Calculated properties

hybrid DFT (HSE06) run on amorphous Hf33.33O66.67 (at.%), Hf-site Lu (Lu_{Hf}) (remark: this method missed its lab check; a learned potential made the glass) finished: standard deviation over sites of the vertical charge transition level above the VBM, charge 0 to -1 = 0.31 eV
hybrid DFT (HSE06) run on amorphous N57.14Si42.86, N-site F (F_{N}) (remark: this method missed its lab check in oxides; a learned potential made the glass; only 2 of 6 sites gave a value) finished: standard deviation over sites of the vertical charge transition level above the VBM, charge +1 to 0 = 1.50 eV
hybrid DFT (HSE06) run on amorphous Si40N40O20 (at.%), Si-site Te (Te_{Si}) (remark: this method missed its lab check in oxides; a learned potential made the glass) finished: standard deviation over sites of the vertical charge transition level above the VBM, charge +2 to +1 = 1.31 eV, standard deviation over sites of the vertical charge transition level above the VBM, charge -1 to 0 = 0.89 eV